Simulation summary

Compound	System	Functional	Remark	Transition-state energy referenced to the reactants at infinite separation [eV]	Activation barrier from the adsorbed state [eV]	Change in transition-state energy due to the inhibitor (inhibited − uninhibited, most favorable site on each) [eV]	ΔE_rxn (separated reactants → adsorbed products) [eV]	ΔEr for non-interacting reactants going to non-interacting products [eV]
a-HfO2 slab with 6.7 surface OH per nm²	reaction O-H* + HfCpCl3 → O-HfCl3* + CpH (HfCpCl3 = trichloro(cyclopentadienyl)hafnium) at a full inhibitor layer of butanethiol (bound by BuSH + OH* → C4H9S* + H2O; 3.3 per nm²), less one molecule per cell,, 1.19 nm² cell	r2SCAN+rVV10	not checked against measurements; one patch of a glass that a learned potential made	0.07	1.56	1.30	-0.45	-0.68